Simulation summary

Crystal & Space group & Theory & Result \\
\hline
In₂TeSe & P4mm & r2SCAN+rVV10 & elastic constant C11 85.2 GPa; elastic constant C12 48.3 GPa; elastic constant C13 34.7 GPa; elastic constant C33 35.8 GPa; elastic constant C44 11.8 GPa; elastic constant C66 28.9 GPa \\
Sr2LaGaO5 & Fmmm & r²SCAN & elastic constant C44 65.8 GPa; elastic constant C55 70.2 GPa; elastic constant C66 57.3 GPa \\
Ga₂Pd₄ScY & P6̄m2 & r²SCAN & elastic constant C11 185 GPa; elastic constant C12 112 GPa; elastic constant C13 88.3 GPa; elastic constant C33 171 GPa; elastic constant C44 32.4 GPa \\
C₃H₄N₃ORbS₃ & P1̄ & r2SCAN+rVV10 & elastic constant C44 7.9 GPa; elastic constant C55 12.9 GPa; elastic constant C66 5.4 GPa; elastic constant C14 1.0 GPa; elastic constant C15 2.4 GPa; elastic constant C16 -1.3 GPa \\
AlAuYb & Pnma & r²SCAN & elastic constant C44 55.2 GPa; elastic constant C55 21.7 GPa; elastic constant C66 32.6 GPa \\
Mn₂Sc₅C₇ & Cmmm & r²SCAN & elastic constant C11 300 GPa; elastic constant C12 46.2 GPa; elastic constant C13 17.3 GPa; elastic constant C22 302 GPa; elastic constant C23 73.1 GPa; elastic constant C33 296 GPa \\
NpCe₂K₂S₆ & C2/m & r2SCAN+rVV10 & elastic constant C46 5.6 GPa \\
Cu2HgGeTeSe3 & Cm & r2SCAN+rVV10 & elastic constant C11 105 GPa; elastic constant C12 34.8 GPa; elastic constant C13 53.4 GPa; elastic constant C22 99.0 GPa; elastic constant C23 54.5 GPa; elastic constant C33 78.2 GPa \\
Al₃PtLa₂CaGe₂ & Amm2 & r²SCAN & elastic constant C44 30.3 GPa; elastic constant C55 78.9 GPa; elastic constant C66 70.9 GPa \\
FeCrP & Pnma & r²SCAN & elastic constant C11 326 GPa; elastic constant C12 91.8 GPa; elastic constant C13 82.7 GPa; elastic constant C22 370 GPa; elastic constant C23 100 GPa; elastic constant C33 413 GPa \\
genthelvite (Be₃Zn₄Si₃O₁₂S) & - & r²SCAN & elastic constant C11 203 GPa; elastic constant C12 102 GPa; elastic constant C44 66.5 GPa \\
ZnPrCsTe₃ & Cmcm & r2SCAN+rVV10 & elastic constant C11 49.5 GPa; elastic constant C12 13.3 GPa; elastic constant C13 8.3 GPa; elastic constant C22 24.7 GPa; elastic constant C23 10.0 GPa; elastic constant C33 62.9 GPa \\